First-principles data

## In2GaAl2P5 (010) [Cm], 7.9 Å thick
GGA-PBEsol results
E_vac − E_CBM: 4.19 eV

## Ga3NAs2 [P3m1], (11-20) surface, 5.6 Å film
GGA-PBEsol results
E_vac − E_CBM: 4.46 eV

## CdHg2ZnS4 (010) [Cm], 10.3 Å thick
PBE+D4 results
E_vac − E_CBM: 4.71 eV

## MgZnTe2 (11-20) [R3m], 8.8 Å thick
PBEsol+D3 results
E_vac − E_CBM: 3.15 eV

## TiS2 [P6_3/mmc], sheet, thickness 1 layer
DFT-LDA results
E_vac − E_CBM: 6.24 eV

## MgZn4SeTe4 (100) [Imm2], 4.4 Å thick
GGA-PBE results
E_vac − E_CBM: 3.58 eV

## thortveitite-type Cd2As2O7 (110), 16.4 Å thick
GGA-PBE results
E_vac − E_CBM: 5.26 eV

## ZrSn2S6 [C2/m], sheet, 2 layers
HSE06@PBE results
E_vac − E_CBM: 5.35 eV

## rock salt MgO (110), 10.4 Å thick
RPBE+D3 results
E_vac − E_CBM: 2.39 eV
experimental value: MgO (rocksalt, Fm-3m): electron affinity = 0.85 eV (300 K)

## rutile SnO2 [P42/mnm], (100) surface, 4.8 Å film
GGA-PBEsol results
E_vac − E_CBM: 6.25 eV
experimental value: SnO2 (P42/mnm): electron affinity = 4.5 eV

## SnCdSeTe (11-20) [R3m], 8.5 Å thick
GGA-PBEsol results
E_vac − E_CBM: 3.92 eV

## rutile MgF2 [P42/mnm], (100) surface, 9.4 Å film
HSE06@PBE results
E_vac − E_CBM: 2.76 eV

## hexagonal GaTe [P6_3/mmc], sheet, 4L
r2SCAN+D3(BJ) results
E_vac − E_CBM: 4.19 eV

## Y2ScGaN4 (11-20) [R3m], 4.9 Å thick
GGA-PBEsol results
E_vac − E_CBM: 2.99 eV

## Al6P3Sb2As (100) [C2], 6.1 Å thick
GGA-PBEsol results
E_vac − E_CBM: 4.87 eV

## BaTe, (110) film, about 10 Å thick, with Pb for the outermost Ba
DFT-LDA results
E_vac − E_CBM: 4.79 eV

## Cd2ZnS2Se (010) [Imm2], 12.1 Å thick
GGA-PBEsol results
E_vac − E_CBM: 4.30 eV

## In4Te2SeS [Cm], sheet, 2L
PBEsol+D3 results
remark: doubtful
E_vac − E_CBM: 4.42 eV

## delafossite AgAlO2 [R-3m], (11-20) surface, 7.2 Å film
DFT-LDA results
E_vac − E_CBM: 4.08 eV

## GaSe, sheet
GGA-PBEsol results
E_vac − E_CBM: 3.78 eV

## β-Si3N4 [P63/m], (0001) surface, 7.3 Å film
PBEsol+D3(BJ) results
E_vac − E_CBM: 3.89 eV
experimental value: Si3N4 (amorphous): electron affinity = 2.1 eV

## GeSiO4 (110) [C222_1], 10.0 Å thick
GGA-PBEsol results
E_vac − E_CBM: 4.32 eV

## MnBi2Se2Te2 [R3m], sheet, 2L
DFT-LDA results
remark: doubtful
E_vac − E_CBM: 4.10 eV

## Al3NPAs (11-20) [P3m1], 3.7 Å thick
HSEsol results
E_vac − E_CBM: 3.64 eV